Task: estimate the r²SCAN result for BaSr2AlO4F (I4/mcm).
Answer: energy of formation -3.4 eV per atom

Q: What does r2SCAN+rVV10 give for Ag2TeS3 (P63cm)?
A: The net moment is 0.0 μB per atom.